Computed values

crystal, case, functional, remark, result
"amorphous SiO2 with 4.1 OH per nm², carrying the product of O-H* + Ru(EtCp)(NC4H4) → O-Ru(EtCp)* + pyrrole", "reaction Ru(EtCp)* + H2 → RuH* + EtCpH, 1.45 nm² cell", optB88-vdW//r²SCAN+rVV10, not checked against measurements; one patch of a glass that a learned potential made; the precursor's own reaction is doubtful; the reference surface relaxed to a lower form; the slab has a lower form, "E(separated products) − E(separated reactants) 4.20 eV; reaction energy from the separated reactants to the separated products, with the surface annealed 3.12 eV"
TiN(111) fully covered by NH groups sitting where the next N atoms would be, "reaction N-H* + MoOCl4 → N-MoOCl3* + HCl, supercell area of 0.93 nm²", r²SCAN+rVV10, not checked against measurements, "E(separated products) − E(separated reactants) -0.92 eV; reaction energy from the separated reactants to the separated products, with the surface annealed -1.45 eV"
a-HfO2 with an OH site density of 6.7 sites/nm², "reaction O-H* + Hf(NMe2)4 → O-Hf(NMe2)3* + HNMe2 (Hf(NMe2)4 = tetrakis(dimethylamido)hafnium) at a full inhibitor layer of butyl(dimethylamino)dimethylsilane (bound by SiMe2(nBu)(NMe2) + H* → SiC6H15* + C2H7N; 2.5 per nm²), supercell area of 1.19 nm²", ωB97M-V//r²SCAN+rVV10, "not checked against measurements; a surface atom is drawn up, over an unknown barrier; one patch of a glass that a learned potential made", adsorbed-product state energy with respect to the isolated reactants 0.97 eV
"W (110), bare", "reaction MoO2(acac)2 → C10H13MoO6* + H* (by C-H scission; MoO2(acac)2 = bis(acetylacetonato)dioxomolybdenum) at a full inhibitor layer of butanethiol (bound by BuSH → C4H9S* + ½ H2; 6.1 per nm²), less one molecule per cell,, supercell area of 1.48 nm²", optB88-vdW//r²SCAN+rVV10, not checked against measurements; the reference layer relaxed to a lower form, adsorbed-product state energy with respect to the isolated reactants -0.07 eV
"amorphous MoO3 slab with a surface OH density of 4.1 per nm², modeling the native oxide on molybdenum", "reaction Ru(tmm)(CO)3 → Ru(tmm)(CO)2* + CO (Ru(tmm)(CO)3 = tricarbonyl(trimethylenemethane)ruthenium) at a full inhibitor layer of ethanol (bound by EtOH + OH* → C2H5O* + H2O; 3.4 per nm²), supercell area of 1.46 nm²", rev-vdW-DF2//r²SCAN+rVV10, not checked against measurements; a structure isn't fully relaxed; one patch of a glass that a learned potential made, adsorbed-product state energy with respect to the isolated reactants 0.61 eV; E(separated products) − E(separated reactants) 0.77 eV
(0001)-oriented wurtzite ZnO with a hydroxyl-terminated surface carrying 5.6 bridged OH groups/nm², "reaction Ru(tmm)(CO)3 → Ru(tmm)(CO)2* + CO (Ru(tmm)(CO)3 = tricarbonyl(trimethylenemethane)ruthenium) at a full inhibitor layer of (dimethylamino)trimethylsilane (bound by SiMe3(NMe2) + H* → SiC3H9* + C2H7N; 2.8 per nm²), less one molecule per cell,, supercell area of 1.44 nm²", ωB97M-V//r²SCAN+rVV10, not checked against measurements; the polar slab has an unscreened field, adsorbed-product state energy with respect to the isolated reactants 0.30 eV; E(separated products) − E(separated reactants) 0.14 eV
"Ru (0001), bare", "reaction Ru(acac)3 → Ru(acac)2* + acac* (Ru(acac)3 = tris(acetylacetonato)ruthenium), supercell area of 1.57 nm²", optB88-vdW//r²SCAN+rVV10, not checked against measurements, adsorbed-product state energy with respect to the isolated reactants -3.79 eV
"Cu (111), bare", "reaction Cu(dmap)2 → C10H23CuN2O2* + H* (by C-H scission; Cu(dmap)2 = bis(1-dimethylamino-2-propoxo)copper), supercell area of 1.48 nm²", r²SCAN+rVV10, not checked against measurements, "reaction energy from the separated reactants to the adsorbed products, with the surface annealed -2.31 eV"
"La2O3(0001) (hexagonal, hydroxylated, 10.0 OH/nm²)", "reaction O-H* + Ru(tmm)(CO)3 → O-Ru(CO)3(tmm·H)* (Ru(tmm)(CO)3 = tricarbonyl(trimethylenemethane)ruthenium), supercell area of 1.20 nm²", optB88-vdW//r²SCAN+rVV10, "not checked against measurements; the slab has a lower form; the surface has many forms, and lower ones may exist", adsorbed-product state energy with respect to the isolated reactants -0.44 eV
amorphous Al2O3 slab terminated by 7.2 F per nm², "reaction F* + Hf(MeCp)2Me(OMe) → Me* + Hf(MeCp)2F(OMe) (Hf(MeCp)2Me(OMe) = methoxo(methyl)bis(methylcyclopentadienyl)hafnium), supercell area of 2.22 nm²", HSE06-D3(BJ)//r²SCAN+rVV10, not checked against measurements; one patch of a glass that a learned potential made; the slab has a lower form, adsorbed-product state energy with respect to the isolated reactants -1.36 eV
"Mo(110), with half a layer of O in threefold hollows (2×1)", "reaction HfCl4 → HfCl3* + Cl* at a full inhibitor layer of aniline (bound by aniline → C6H6N* + ½ H2; 3.9 per nm²), less one molecule per cell,, 1.82 nm² cell", r²SCAN+rVV10, not checked against measurements, adsorbed-product state energy with respect to the isolated reactants -1.24 eV
amorphous Si3N4 with 4.3 NH2 and 4.3 NH per nm², "reaction [C9H21NO3Si]H* + HfCl4 → [C9H21NO3Si]HfCl3* + HCl at a full inhibitor layer of (3-aminopropyl)triethoxysilane (bound by APTES → SiC9H22NO3* + H*; 1.7 per nm²), less one molecule per cell,, 1.16 nm² cell", optB88-vdW//r²SCAN+rVV10, not checked against measurements; its edge-sharing tetrahedra may be unusually reactive; one patch of a glass that a learned potential made; the slab has a lower form, E(separated products) − E(separated reactants) -0.24 eV
amorphous Ta2O5 with 4.7 OH/nm² after O-H* + Ru(cymene)(chd) → O-Ru(cymene)(chd·H)*, "reaction Ru(cymene)(chd·H)* + H2 → Ru(chd·H)(H2)* + cymene (with the co-reactant's H-H bond parted), supercell area of 1.27 nm²", HSE06-D3(BJ)//r²SCAN+rVV10, not checked against measurements; one patch of a glass that a learned potential made; the slab has a lower form, "adsorbed-product state energy with respect to the isolated reactants -0.07 eV; E(separated products) − E(separated reactants) 1.20 eV; byproduct desorption energy, E_des 1.27 eV"
Si0.5Ge0.5(100)-(2×1) slab with one H adsorbed on each atom of the surface dimers, "reaction Ge-H* + MoOCl4 → Ge-MoOCl3* + HCl, supercell area of 1.22 nm²", optB88-vdW//r²SCAN+rVV10, not checked against measurements; one random arrangement of the alloy, "adsorbed-product state energy with respect to the isolated reactants -0.76 eV; E(separated products) − E(separated reactants) -0.50 eV; byproduct desorption energy, E_des 0.25 eV"
"NH2/H-terminated Si(100)-(2×1) (one of each per dimer, all NH2 on the same side of the dimer row)", "reaction N-H* + Hf(MeCp)2Me(OMe) → N-Hf(MeCp)2(OMe)* + CH4 (Hf(MeCp)2Me(OMe) = methoxo(methyl)bis(methylcyclopentadienyl)hafnium), supercell area of 1.18 nm²", rev-vdW-DF2//r²SCAN+rVV10, not checked against measurements, "adsorbed-product state energy with respect to the isolated reactants -1.54 eV; E(separated products) − E(separated reactants) -1.47 eV; byproduct desorption energy, E_des 0.07 eV"
"Ta (110), bare", "reaction Ru(EtCp)2 → Ru(EtCp)* + EtCp* (Ru(EtCp)2 = bis(ethylcyclopentadienyl)ruthenium), supercell area of 1.23 nm²", r²SCAN+rVV10, not checked against measurements, adsorbed-product state energy with respect to the isolated reactants -5.47 eV
"Pt (111), bare", "reaction [C4H9O3P]H* + Hf(NMe2)4 → [C4H9O3P]Hf(NMe2)3* + HNMe2 (Hf(NMe2)4 = tetrakis(dimethylamido)hafnium) at a full inhibitor layer of butylphosphonic acid (bound by BuPO3H2 → PC4H10O3* + ½ H2; 4.8 per nm²), less one molecule per cell,, supercell area of 1.67 nm²", r²SCAN+rVV10, not checked against measurements; the reference layer relaxed to a lower form, adsorbed-product state energy with respect to the isolated reactants -2.90 eV; E(separated products) − E(separated reactants) -1.66 eV